DFT results

CCSD(T)//ωB97X-D3(BJ) gives gaseous BH(OiPr) (name: hydrido(isopropoxo)boron) (remark: not checked against measurements) a vertical ionization energy of 7.63 eV, an adiabatic ionization energy of 5.99 eV, an adiabatic electron affinity of 0.17 eV and an anion vertical detachment energy of 0.44 eV.
HSE06 on r2SCAN+rVV10 geometries predicts that an unsupported 3-cation-layer (001) slab cleaved from ferroelectric o-Hf0.5Zr0.5O2 (Pca21) (polar axis c, Hf and Zr in alternate planes, with 1 × (OH⁻ added on the positive face and H⁺ added on the negative face) per 26 Å² cell) (remark: this method missed its lab check; sensitive to the arrangement of H; the k-mesh can miss a band edge) has an ionisation energy (from the bulk band edge, polarization's positive face) of 7.67 eV and an ionisation energy (from the bulk band edge, polarization's negative face) of 7.97 eV.
r2SCAN+rVV10 gives the reaction Si-O + H2 → Si-H + H-O of one molecule with one Si-O bond in porous low-k organosilicate glass (SiCOH) with two methyl groups per three Si atoms (simulated as Si27C18O45H54) (lowest found in a search over such bonds) (remark: barely checked against measurements; the glass is a bond-switching model; probably about 0.2 eV too low, to judge by coupled cluster on molecules) a transition-state energy (relative to the free gas and the empty glass) of 2.49 eV.
r2SCAN+rVV10 predicts that Sc-doped wurtzite AlN with Sc on 25% of cation sites ((0001) film at 0% biaxial strain, one quasi-random Al36Sc12N48 cell, uniform polarization reversal through the layered hexagonal structure) has a spontaneous polarization (half the charge switched along c) of 116.9 μC/cm², a mean travel of the anions relative to the cations of 1.090 Å and an effective charge of an anion over its travel of -3.00 e.
r2SCAN ΔSCF gives a Ga atom (neighbours O at 1.83, 1.86 and 1.89 Å; H at 1.58 Å; nearest metal Zn at 2.98 Å; 1.58 Å from the defect) at an O vacancy holding one H (charge -1; as H on metal; the missing O was bonded to 2 Ga and 1 Zn; nearest metals Ga at 1.9 Å, Zn at 1.9 Å, Ga at 2.4 Å, Zn at 3.2 Å and Ga at 3.3 Å) in amorphous gallium zinc oxide with an atomic Ga:Zn ratio of 1:1 (remark: not checked against measurements; a learned potential made the glass; metals trap two of the electrons, and in HSE06 such forms are almost never as stable as charge +1; without the cell's charged background, about 0.2 eV higher per unit of positive charge) a core-level Ga 2p binding-energy shift (relative to its element's mean in the defect-free film) of -0.21 eV.
harmonic transition-state theory on optB88-vdW//rev-vdW-DF2 gives the reaction CHNH* → HCN* + H* on Si-terminated TaSi2(10-12) (remark: the same calculation in rev-vdW-DF2 missed its lab check on barriers; the surface itself rearranges) a log10 of the forward rate constant in s⁻¹ (200 °C) of 3.8, a log10 of the forward rate constant in s⁻¹ (300 °C) of 5.5, a log10 of the forward rate constant in s⁻¹ (400 °C) of 6.7 and a log10 of the backward rate constant in s⁻¹ (300 °C, per site at unit coverages) of 3.7.
rev-vdW-DF2 gives SiH2I* on Si-terminated CoSi2(111) precovered with 16.1 Si*/nm² (1.12 nm² cell) a net Bader charge on the adsorbate of 0.03 e, a work function change on adsorption of -0.13 eV and a highest harmonic wavenumber of the adsorbate of 2158 cm-1.
LAK on r2SCAN geometries gives an O atom (bonded to 2 In, 1 Ga and 1 Zn at 1.90 to 2.19 Å) in amorphous phase of In-Ga-Zn-O with 2:2:1 cation stoichiometry (defect-free, quenched sample 5) (remark: such values missed their lab check; a learned potential made the glass) a quadrupole coupling C_Q of ¹⁷O of 1.74 MHz.
DD-PBE0 on HSE06 geometries predicts that Si-site In (InSi) in 4H-SiC (4H polytype, charge 0, spin 1/2, on the hexagonal site of Si, about C1 symmetry, nucleus: Si with 4 C at 1.86 to 1.89 Å, 5.01 Å from the atom with the most spin) has a net spin on the atom (in its Voronoi cell) of 0.012 electrons.
HSE06 gives C on Si's site next to interstitial H in β-Si3N4 (P63/m) (charge 0, spin 1/2, about Cs symmetry, nucleus: H with 1 N at 1.00 Å, part of the defect, 1.88 Å from the atom with the most spin) (remark: this charge is never the stable one) a principal ¹H hyperfine value (smallest in size) of -7.65 MHz, a principal ¹H hyperfine value (middle in size) of -7.91 MHz and a principal ¹H hyperfine value (largest in size) of 17.1 MHz.
rev-vdW-DF2 predicts that Ti adsorbed on free-standing monolayer 1T-HfS2 (remark: such values missed their lab check) has a transition level above valence band (-1/-2) of 1.55 eV, a transition level below conduction band (-1/-2) of -0.33 eV and a transition level relative to the vacuum level (-1/-2) of -4.97 eV.
r2SCAN+rVV10 predicts that Sr-site co-doped Ruddlesden-Popper Sr2TiO4 (2 La + 2 Na per 4-formula-unit cell) (lowest arrangement found, stress-free, space group Cmm2, the ideal Ruddlesden-Popper cell's axes a ≤ b) (remark: not checked against measurements; the cell is polar, so this may be a frozen ferroelectric's response; includes local shifts around the defects) has an ionic polarization from formal charges of 6.5 μC/cm².
RPBE//rev-vdW-DF2 predicts that Al(N(CH3)2)F2/IrAl(110) (Al/Ir-terminated) (remark: the same calculation in rev-vdW-DF2 missed its lab check on binding energies) has a harmonic free energy of adsorption at 10 Pa (200 °C) of -0.02 eV, a harmonic free energy of adsorption at 10 Pa (300 °C) of 0.28 eV and a harmonic free energy of adsorption at 10 Pa (400 °C) of 0.56 eV.
r2SCAN+rVV10 gives the reaction Si-O + HF → Si-F + H-O of one molecule with one Si-O bond in amorphous SiOC (9 at.% C, no H, modeled as Si42C10O64) (at one 1.6 Å bond picked as typical, with the attacked Si bonded to 3 O and 1 C, and the leaving O to 2 Si at an angle of 131° to the bond) (remark: the glass is a bond-switching model; the attacked bond doesn't fully break; a higher saddle may lie on the way) a calculated gap of the cell at Γ (at the transition state) of 4.93 eV.
r2SCAN+rVV10//rev-vdW-DF2 predicts that the reaction Rh(EtCp)* + O* → Rh(cyclo[C(CHCH3)CHCHCHCH])* + OH* on Rh(111) (remark: the same calculation in rev-vdW-DF2 missed its lab check; the barrier may be too low, as DFT didn't follow the whole path; the slab's lower magnetic state isn't used) has an activation barrier from the separately adsorbed reactants of 1.11 eV.
r2SCAN on HSE06 geometries gives Al on Zn's site next to a vacancy of In in InGaZnO4 (P2/m) (Ga and Zn ordered in rows, charge -1, spin 1/2, on the In site with 6 O at a mean 2.19 Å, about Cs symmetry, nucleus: Zn with 5 O at 1.96 to 2.22 Å, 2.02 Å from the atom with the most spin) a quadrupole coupling eQVzz/h of ⁶⁷Zn of -11.0 MHz and a net spin on the atom (in its Voronoi cell) of 0.022 electrons.
B2GP-PLYP-D3(BJ)//ωB97X-D3(BJ) gives gaseous CuCp (name: (cyclopentadienyl)copper) (remark: not checked against measurements; a structure keeps a stray imaginary mode) an adiabatic electron affinity of 0.79 eV and an anion vertical detachment energy of 1.14 eV.
LAK on r2SCAN geometries gives an O atom (neighbours Ga at 1.87 Å (which has 4 O), Zn at 1.97 Å (4 O), In at 2.08 Å (4 O), Zn at 2.37 Å (5 O); 5.29 Å from the defect) at an O vacancy holding one H (charge 0; as H on metal; the missing O was bonded to 2 Ga and 1 Zn; nearest metals Ga at 1.9 Å, Zn at 1.9 Å, Ga at 2.5 Å, Ga at 3.2 Å and In at 3.4 Å) in amorphous phase of In-Ga-Zn-O with 1:3:2 cation stoichiometry (remark: not checked against measurements; a learned potential made the glass; this form is never the stable one in HSE06) an isotropic ¹⁷O hyperfine coupling of -69.7 MHz, a principal ¹⁷O hyperfine value (smallest in size) of -56.5 MHz, a principal ¹⁷O hyperfine value (middle in size) of -56.8 MHz and a principal ¹⁷O hyperfine value (largest in size) of -95.7 MHz.
PBEsol ΔSCF on r2SCAN+rVV10 geometries predicts that an N atom (bonded to C and W, and to Al of the surface) of intact adsorbed W(NtBu)2(NMe2)2 on bare α-Al2O3 (0001) substrate (coverage 0.73 per nm²) (remark: its lab check passed, but had no case like this) has a core-level N 1s binding energy (from the vacuum level of the adsorbate-free surface, calibrated to one measured line) of 403.02 eV.
r2SCAN gives H_i near the a-Al2O3/a-InGaZnO4 interface (2.1 Å into the amorphous InGaZnO4 from interface 1, bonded to 1 O at charge +1, bonded to 1 Zn at charge -1) (remark: one site in one model; a metastable level in HSE06; the same calculation in HSE06 missed its lab check) a transition level above valence band of amorphous InGaZnO4 (0/-1) of 0.93 eV.
PBEsol on r2SCAN+rVV10 geometries gives a free-standing (111) film of 5 cation layers cut from polar orthorhombic (Pca21) ZrO2 (polar axis c, with 5 H2O taken up on each face per 46 Å² cell) (remark: the same calculation in r2SCAN+rVV10 missed its lab check; includes the effect of the field from its faces' net charge) an energy change from the bare film (per H2O taken up, negative if favorable) of -1.050 eV.
PBEsol on r2SCAN geometries gives an N vacancy (4.2 Å into the electrode from the electrode's outer plane; nearest its centre are Ti at 2.1 Å, Ti at 2.2 Å and Ti at 2.2 Å) in a stack of amorphous SiO2 between TiN(001) electrodes with 1.7 more O per nm² (remark: atoms' shifts narrowly missed their lab check; one small model of the interface) an initial-state Ti 2p binding-energy shift caused by the defect (one atom 2.1 Å from the defect's centre) of -0.40 eV, an initial-state Ti 2p binding-energy shift caused by the defect (one atom 2.2 Å from the defect's centre, the lower in value of 2 sorts there) of -0.40 eV, an initial-state Ti 2p binding-energy shift caused by the defect (mean over 4 atoms 2.2 Å from the defect's centre, the higher in value of 2 sorts there) of -0.27 eV, an initial-state N 1s binding-energy shift caused by the defect (mean over 4 atoms 3.0 Å from the defect's centre, the 3rd highest in value of 3 sorts there) of -0.04 eV, an initial-state N 1s binding-energy shift caused by the defect (mean over 6 atoms 3.0 Å from the defect's centre, the 2nd highest in value of 3 sorts there) of 0.04 eV and an initial-state N 1s binding-energy shift caused by the defect (one atom 3.0 Å from the defect's centre, the highest in value of 3 sorts there) of 0.08 eV.
RPBE on r2SCAN geometries predicts that interstitial Co diffusion in titanium aluminum carbide Ti2AlC (P6_3/mmc) has a magnetic moment of Co (in the lowest state) of 0.44 μB.
B2GP-PLYP-D3(BJ)//ωB97X-D3(BJ) predicts that the gas-phase dissociative ionization e⁻ + HfCl2(OMe) → HfCl(OMe) + Cl⁺ + 2 e⁻ (remark: not checked against measurements; the spin-orbit correction may lower a closed shell slightly too much) has a thermochemical threshold energy at 0 K of 17.99 eV.